DFT-PBEsol gives interstitial C at the asymmetric 61.9° grain boundary (1 -5 5)/(-7 -1 1) (Σ17) in bcc Mo (site ranked 2 of 64 from the most stable by a learned potential, 0.71 solute atoms per nm²) (remark: not checked against measurements) an impurity segregation energy from the most stable site in the molybdenum bulk (negative if the impurity is bound) of -2.05 eV.